Calculated properties

B2GP-PLYP-D3(BJ)//ωB97X-D3(BJ) run on gas-phase dissociative electron attachment e⁻ + Se(NH2)(NEt2) → Se(NEt2) + NH2⁻ (remark: not checked against measurements) finished: thermochemical onset at 0 K = 1.44 eV
CCSD(T)//ωB97X-D3(BJ) run on dissociative attachment process e + HfCl3(NSi2H6) → Cl + HfCl2(NSi2H6)⁻ in the gas phase (remark: not checked against measurements) finished: thermochemical onset at 0 K = 3.78 eV
CCSD(T)//ωB97X-D3(BJ) run on gas-phase dissociative ionization e⁻ + Mg(EtCp)(OH) → Mg(OH) + EtCp⁺ + 2 e⁻ (remark: not checked against measurements; a ground state's spin is unsure) finished: thermochemical onset at 0 K = 11.53 eV
r2SCAN-D4//ωB97X-D3(BJ) run on gas-phase dissociative electron attachment e⁻ + SeH(OSiMe3) → Se(OSiMe3) + H⁻ (remark: not checked against measurements) finished: thermochemical onset at 0 K = 2.22 eV
PBE0-D3(BJ)//ωB97X-D3(BJ) run on gas-phase dissociative electron attachment e⁻ + V(OH)(OEt)3 → V(OH)(OEt)2 + OEt⁻ (remark: not checked against measurements) finished: thermochemical onset at 0 K = 1.85 eV
B2GP-PLYP-D3(BJ)//ωB97X-D3(BJ) run on gas-phase dissociative electron attachment e⁻ + CrCp(CO)(NO) → CrCp(NO)⁻ + CO (remark: not checked against measurements) finished: thermochemical onset at 0 K = -0.27 eV
r2SCAN-D4//ωB97X-D3(BJ) run on gas-phase dissociative electron attachment e⁻ + Sc(NH2)(OiPr)2 → Sc(OiPr)2 + NH2⁻ (remark: not checked against measurements) finished: thermochemical onset at 0 K = 3.51 eV
ωB97M-V//ωB97X-D3(BJ) run on gas-phase dissociative electron attachment e⁻ + Hf(NiPr2)(OMe)3 → Hf(OMe)3⁻ + NiPr2 (remark: not checked against measurements) finished: thermochemical onset at 0 K = 3.69 eV
B2GP-PLYP-D3(BJ)//ωB97X-D3(BJ) run on the gas-phase dissociative ionization e⁻ + PMe2(SMe) → PMe2 + SMe⁺ (rearranged) + 2 e⁻ (remark: not checked against measurements) finished: thermochemical onset at 0 K = 10.70 eV
ωB97M-V//ωB97X-D3(BJ) run on gas-phase dissociative ionization e⁻ + WOCl4(py) → WOCl3(py)⁺ + Cl + 2 e⁻, py: pyridine (remark: not checked against measurements) finished: thermochemical onset at 0 K = 9.86 eV
r2SCAN-D4//ωB97X-D3(BJ) run on the gas-phase dissociative electron attachment e⁻ + LaH(iPr)2 → LaH(iPr) + iPr⁻ (remark: not checked against measurements) finished: thermochemical onset at 0 K = 2.72 eV
ωB97M-V//ωB97X-D3(BJ) run on gas-phase dissociative electron attachment e⁻ + Ni(allyl)(hfac) → Ni(hfac) + allyl⁻, hfac: hexafluoroacetylacetonato (remark: not checked against measurements) finished: thermochemical onset at 0 K = 1.94 eV